ωB97M-V/SMD//B3LYP-D4 with no outer waters and a literature proton hydration energy gives the acid dissociation [ZrF(OH)3(H2O)2] ⇌ [ZrF(OH)4(H2O)]⁻ + H⁺ in water (remark: this method missed its lab check; the method's mean absolute error on like measurements is 4.1 log units) a pKa (25 °C) of 7.4 and a Δ_rG° at 25 °C of 42.4 kJ/mol.
PBE0-D3(BJ)/SMD//B3LYP-D4 with no outer waters and a literature proton hydration energy gives [HfCl(OH)(H2O)6]²⁺ = [HfCl(OH)2(H2O)4]⁺ + H2O + H⁺ (aqueous) (remark: the same calculation in ωB97M-V/SMD missed its lab check; the method's mean absolute error on like measurements is 4.1 log units) a pKa (25 °C) of -2.0.
r²SCAN-D4/SMD//B3LYP-D4 with 12 explicit outer waters gives [Co(C4H5O6)(H2O)4]⁺ = [Co(C4H4O6)(H2O)3] + H2O + H⁺ (aqueous) (ligand, in any protonation state: L-tartrate) (remark: the same calculation in ωB97M-V/SMD missed its lab check; the method's mean absolute error on like measurements is 2.6 log units) a pKa (25 °C) of 0.3.
ωB97M-V/SMD//B3LYP-D4 with 12 explicit outer waters gives the acid dissociation [GaF3(H2O)3] ⇌ [GaF3(OH)(H2O)2]⁻ + H⁺ in water (remark: this method missed its lab check; the method's mean absolute error on like measurements is 1.6 log units) a pKa (25 °C) of 9.0 and a Δ_rG° at 25 °C of 51.3 kJ/mol.
ωB97M-V/SMD//B3LYP-D4 with 12 explicit outer waters predicts that the aqueous-phase deprotonation reaction [Fe(C3H4N2)(H2O)5]²⁺ → [Fe(C3H4N2)(OH)(H2O)4]⁺ + H⁺ (ligand, in any protonation state: imidazole) (remark: this method missed its lab check; the method's mean absolute error on like measurements is 1.6 log units) has a pKa (25 °C) of 9.4 and a Δ_rG° at 25 °C of 53.8 kJ/mol.
LC-ωPBE-D3(BJ)/SMD//B3LYP-D4 with no outer waters and a literature proton hydration energy predicts that the aqueous equilibrium [GaF(H2O)5]²⁺ ⇌ [GaF(OH)(H2O)4]⁺ + H⁺ (remark: the same calculation in ωB97M-V/SMD missed its lab check; the method's mean absolute error on like measurements is 4.1 log units) has a pKa (25 °C) of -0.1.
PBE0-D3(BJ)/SMD//B3LYP-D4 with no outer waters and a literature proton hydration energy gives the aqueous-phase deprotonation reaction [CoCl(H2O)5]²⁺ → [CoCl(OH)(H2O)4]⁺ + H⁺ (remark: the same calculation in ωB97M-V/SMD missed its lab check; the method's mean absolute error on like measurements is 4.1 log units; a closed shell was kept, though an open one is lower; a species may have a lower form) a pKa (25 °C) of -1.2.
ωB97M-V/SMD//B3LYP-D4 with 12 explicit outer waters predicts that the loss of H⁺ from [CrF2(H2O)4]⁺ to give [CrF2(OH)(H2O)3] in water (remark: this method missed its lab check; the method's mean absolute error on like measurements is 1.6 log units) has a pKa (25 °C) of 3.0 and a Δ_rG° at 25 °C of 17.1 kJ/mol.
PBE0-D3(BJ)/SMD//B3LYP-D4 with no outer waters and a literature proton hydration energy gives the aqueous equilibrium C9H8NO⁺ ⇌ C9H7NO + H⁺ (ligand, in any protonation state: 8-hydroxyquinolinate) (remark: the same calculation in ωB97M-V/SMD missed its lab check; the method's mean absolute error on like measurements is 3.8 log units) a pKa (25 °C) of 4.3.
LC-ωPBE-D3(BJ)/SMD//B3LYP-D4 with no outer waters and a literature proton hydration energy predicts that [Cu(C2H3O2)(H2O)5]⁺ = [Cu(C2H3O2)(OH)(H2O)3] + H2O + H⁺ (aqueous) (ligand, in any protonation state: acetate) (remark: the same calculation in ωB97M-V/SMD missed its lab check; the method's mean absolute error on like measurements is 4.1 log units) has a pKa (25 °C) of 7.1.
ωB97M-V/SMD//B3LYP-D4 with 12 explicit outer waters gives the aqueous equilibrium C6H21N4³⁺ ⇌ C6H20N4²⁺ + H⁺ (ligand, in any protonation state: triethylenetetramine) (remark: the method's mean absolute error on like measurements is 1.1 log units) a pKa (25 °C) of 8.2 and a Δ_rG° at 25 °C of 46.6 kJ/mol.
PBE0-D3(BJ)/SMD//B3LYP-D4 with 12 explicit outer waters predicts that the aqueous-phase deprotonation reaction [Co(HO2)(H2O)5]²⁺ → [Co(O2)(H2O)5]⁺ + H⁺ (ligand, in any protonation state: peroxide) (remark: the same calculation in ωB97M-V/SMD missed its lab check; the method's mean absolute error on like measurements is 2.2 log units; a ligand is largely a radical, so the oxidation state is only formal) has a pKa (25 °C) of -1.6.
r²SCAN-D4/SMD//B3LYP-D4 with 12 explicit outer waters predicts that the aqueous equilibrium [Au(NH3)3(H2O)]³⁺ ⇌ [Au(NH3)3(OH)]²⁺ + H⁺ (remark: the same calculation in ωB97M-V/SMD missed its lab check; the method's mean absolute error on like measurements is 2.6 log units) has a pKa (25 °C) of 0.1.
ωB97M-V/SMD//B3LYP-D4 with 12 explicit outer waters gives the aqueous-phase deprotonation reaction [Co(C2H8N2)(H2O)4]²⁺ → [Co(C2H8N2)(OH)(H2O)3]⁺ + H⁺ (ligand, in any protonation state: ethylenediamine) (remark: this method missed its lab check; the method's mean absolute error on like measurements is 1.6 log units) a pKa (25 °C) of 9.7 and a Δ_rG° at 25 °C of 55.1 kJ/mol.
r²SCAN-D4/SMD//B3LYP-D4 with 12 explicit outer waters gives the aqueous equilibrium [As(OH)3] ⇌ [AsO(OH)2]⁻ + H⁺ (remark: the same calculation in ωB97M-V/SMD missed its lab check; the method's mean absolute error on like measurements is 2.6 log units; a structure keeps a stray imaginary mode) a pKa (25 °C) of 7.0.
r²SCAN-D4/SMD//B3LYP-D4 with no outer waters and a literature proton hydration energy predicts that the acid dissociation [Te(OH)6] ⇌ [TeO(OH)5]⁻ + H⁺ in water (remark: the same calculation in ωB97M-V/SMD missed its lab check; the method's mean absolute error on like measurements is 4.0 log units) has a pKa (25 °C) of 8.8.
ωB97M-V/SMD//B3LYP-D4 with no outer waters and a literature proton hydration energy predicts that the aqueous equilibrium [In(C6H5N3)(H2O)5]³⁺ + H2O ⇌ [In(C6H4N3)(H2O)6]²⁺ + H⁺ (ligand, in any protonation state: benzotriazole) (remark: this method missed its lab check; the method's mean absolute error on like measurements is 4.1 log units) has a pKa (25 °C) of 1.9 and a Δ_rG° at 25 °C of 10.8 kJ/mol.
PBE0-D3(BJ)/SMD//B3LYP-D4 with no outer waters and a literature proton hydration energy gives the aqueous equilibrium [Si(C6H5O2)(OH)3] ⇌ [Si(C6H4O2)(OH)3]⁻ + H⁺ (ligand, in any protonation state: catecholate) (remark: the same calculation in ωB97M-V/SMD missed its lab check; the method's mean absolute error on like measurements is 4.1 log units) a pKa (25 °C) of 5.4.
r²SCAN-D4/SMD//B3LYP-D4 with no outer waters and a literature proton hydration energy gives the aqueous-phase deprotonation reaction [Co(H2O)6]²⁺ → [Co(OH)(H2O)5]⁺ + H⁺ (remark: the same calculation in ωB97M-V/SMD missed its lab check; the method's mean absolute error on like measurements is 4.0 log units) a pKa (25 °C) of 8.4.
LC-ωPBE-D3(BJ)/SMD//B3LYP-D4 with no outer waters and a literature proton hydration energy predicts that the aqueous-phase conversion of [WO3(OH)]⁻ to [WO4]²⁻ with release of H⁺ (remark: the same calculation in ωB97M-V/SMD missed its lab check; the method's mean absolute error on like measurements is 4.1 log units) has a pKa (25 °C) of 10.9.
r²SCAN-D4/SMD//B3LYP-D4 with 12 explicit outer waters gives the aqueous equilibrium [Ga(C3H3O4)(H2O)5]²⁺ ⇌ [Ga(C3H2O4)(H2O)4]⁺ + H2O + H⁺ (ligand, in any protonation state: malonate) (remark: the same calculation in ωB97M-V/SMD missed its lab check; the method's mean absolute error on like measurements is 2.6 log units) a pKa (25 °C) of -4.9.
PBE0-D3(BJ)/SMD//B3LYP-D4 with 12 explicit outer waters gives the aqueous-phase deprotonation reaction [Cd(C2H3N3)(H2O)5]²⁺ → [Cd(C2H2N3)(H2O)5]⁺ + H⁺ (ligand, in any protonation state: 1,2,4-triazole) (remark: the same calculation in ωB97M-V/SMD missed its lab check; the method's mean absolute error on like measurements is 2.2 log units) a pKa (25 °C) of 6.3.
ωB97M-V/SMD//B3LYP-D4 with 12 explicit outer waters gives the aqueous-phase deprotonation reaction [NbO(OH)(H2O)4]²⁺ → [NbO(OH)2(H2O)3]⁺ + H⁺ (remark: this method missed its lab check; the method's mean absolute error on like measurements is 1.6 log units) a pKa (25 °C) of -0.3 and a Δ_rG° at 25 °C of -1.6 kJ/mol.
r²SCAN-D4/SMD//B3LYP-D4 with 12 explicit outer waters gives the loss of H⁺ from [Ir(OH)3(H2O)3]⁺ to give [Ir(OH)4(H2O)2] in water (remark: the same calculation in ωB97M-V/SMD missed its lab check; the method's mean absolute error on like measurements is 2.6 log units) a pKa (25 °C) of 2.3.